Simulation summary

compound, system, theory, remark, result
β-Si3N4(0001) with 6.0 NH2 and 6.0 NH per nm², "N atom (in Cl4H2NSi2; bonded to 2 H and Si; donating an H bond to N) of the adsorbed product of the step N-Si(SiCl3)Cl2* + NH3 → N-Si(SiCl3)Cl(NH2)* + HCl (earlier: Si2Cl6 binds at N-H and loses Cl as HCl; SiCl3 = trichlorosilyl), coverage 0.67 per nm²", r2SCAN ΔSCF on r2SCAN+rVV10 geometries, not checked against measurements; the product may have lower forms, "N 1s binding energy shift relative to N bonded to 3 H in gas-phase NH3 -3.03 eV; initial-state contribution to the nitrogen 1s chemical shift from nitrogen with 3 bonded hydrogen neighbours in NH3 vapour -0.53 eV; electronic relaxation part of the nitrogen 1s XPS shift, referenced to N attached to 3 H in NH3 vapour -2.50 eV"
"dehydrated amorphous SiO2 with strained, exposed Si sites and 1.4 free OH/nm²", "N atom (bonded to 2 C and Hf; accepting an H bond from O) of intact adsorbed Hf(NEtMe)4, coverage 0.69 per nm²", HSE06 ΔSCF on r2SCAN+rVV10 geometries, "not checked against measurements; one small patch, and a learned potential made the glass; the surface is metastable, as it has a lower form; at best metastable, as a reacted form is lower", ΔBE(N 1s) relative to N bonded to 2 C and 1 Hf in Hf(NEtMe)4(g) 0.73 eV
pristine (-111) facet of m-HfO2, "N atom (in C2H6N; bonded to 2 C, and to Hf of the surface) of reacted SiMe2(NMe2)2 (split into C4H12NSi (on Hf and O) and C2H6N (on Hf)), coverage 0.76 per nm²", HSE06 ΔSCF on r2SCAN+rVV10 geometries, not checked against measurements; other products may be lower, nitrogen 1s core-level shift (CLS) vs. the N atom with 2 C and one Si as nearest neighbours in the free SiMe2(NMe2)2 molecule -1.29 eV